With r2SCAN meta-GGA, we obtain for an O atom (bonded to 1 In, 2 Ga and 1 Zn; 3.07 Å from the defect) at interstitial H (charge -1; as H on metal; nearest metals In at 1.8 Å, Ga at 1.9 Å, Ga at 2.5 Å, Ga at 2.8 Å and In at 3.8 Å) in a-InGaZnO₄ (cooling rate 3 K/ps) (remark: such values missed their lab check; a learned potential made the glass; usually not the lowest form at this charge; includes a lasting rearrangement of the glass) a quadrupole coupling C_Q of ¹⁷O of -2.42 MHz and a field-gradient asymmetry η of 0.58.